Formula & Symmetry & Case & Method & Remark & V/N [Å3/atom] \\
\hline
Cr2Co2SiGe & P-6m2 & 1 + 1 superlattice & GGA-PBEsol & - & 11 \\
antiperovskite Sr3SnO & Pm-3m & - & r²SCAN & - & 27 \\
BaSrNi2Zn2Si2Ge2 & P2 & 2 + 2 superlattice & PET-OMat-S (machine-learned potential) & - & 19 \\
GaGeY & P2/c, No. 13 & 2/2 superlattice & r²SCAN & - & 22 \\
MgSnPAs & Cc & - & GGA-PBEsol & - & 26 \\
Li2O2Sr & I41/amd, No. 141 & - & rigid-ion Morse (force field) & - & 14 \\
Cu3NiPd2Pt2 & P4mm, No. 99 & 1/1 superlattice & r²SCAN & - & 13 \\
MgAuB4 & P6/mmm & 1 + 1 superlattice & AM05 & - & 10 \\
In2Ru4TaW & R-3m, No. 166 & 1/1 superlattice & PET-OMat-S (machine-learned potential) & - & 16 \\
Co2FeNiZr8 & P4212, No. 90 & 2/2 superlattice & r²SCAN & - & 18 \\
SSeSn & P3m1, No. 156 & 4/4 superlattice & r2SCAN+D3(BJ) & - & 25 \\
C2CrMoNbTa & P3m1, No. 156 & 1/1 superlattice & r²SCAN & - & 13 \\
BrClNP & Cm, No. 8 & 1/1 superlattice & rev-vdW-DF2 & - & 25 \\
ZrSe & Cmcm & - & GGA-PBEsol & - & 19 \\
La4Pd4CuAg & Pmma & 2 + 2 superlattice & GGA-PBEsol & - & 23 \\
ordered Cd0.5Hg0.5Se & P4/mmm, No. 123 & 3/3 superlattice & CHGNet 0.3.0 (machine-learned potential) & - & 25 \\
AgBaCa & Cmcm, No. 63 & - & r²SCAN & - & 37 \\
SrMgSb & I4/mmm & - & PET-OMat-S (machine-learned potential) & - & 30 \\
As2Hg & P63/mmc, No. 194 & - & GGA-PBEsol & - & 23 \\
Ni3Pd3Sn2 & P21/m & 2 + 2 superlattice & GGA-PBEsol & - & 14 \\
LaScW2Fe2 & Pmna & 2 + 2 superlattice & SevenNet-0 (machine-learned potential) & doubtful: it relaxed to a cell whose proportions differ from the given one's by over 8% & 18 \\
BaCaCuGe3Zn4 & P-4m2, No. 115 & 2/2 superlattice & r²SCAN & - & 20 \\
ordered CuIn0.5Al0.5STe0.5Se0.5 & P1, No. 1 & 2/2 superlattice & r²SCAN & - & 23 \\
AuInPt2 & I4/mmm, No. 139 & - & SevenNet-l3i5 (machine-learned potential) & - & 17 \\